{"compound": "single Cu_Ti substitution 2.2 Å below the (100) surface of TiN", "method": "rev-vdW-DF2", "remark": "this method missed its lab check on pure metals", "E_f(Cu_Ti) with respect to solid Cu and Ti [eV]": 4.41, "energy of the impurity at this site relative to the same kind of site 4.2 Å deep (negative means more stable here) [eV]": -0.37}
{"compound": "amorphous Ta50N32O18 with one Ta atom replaced by B", "system": "averaged over sites", "method": "RPBE on r2SCAN geometries", "remark": "not checked against measurements; a learned potential made the glass", "substitution energy relative to bulk B and bulk Ta [eV]": 1.02}
{"compound": "Ga in place of one Si atom 1.9 Å below the Co/Si-terminated CoSi2(110) surface", "method": "RPBE on rescaled rev-vdW-DF2 geometries", "remark": "the same calculation in rev-vdW-DF2 missed its lab check on pure metals", "formation energy of substitutional Ga at the Si site relative to GaH3(g) − 3/2 H2(g) and Si(s) [eV]": -0.48, "energy of the impurity at this site relative to the same kind of site 3.8 Å deep (negative means more stable here) [eV]": 0.05}
{"compound": "amorphous TaB2 with one Ta atom replaced by Zn", "system": "averaged over sites", "method": "r²SCAN", "remark": "not checked against measurements; a learned potential made the glass", "substitution energy relative to bulk Zn and bulk Ta [eV]": 2.34}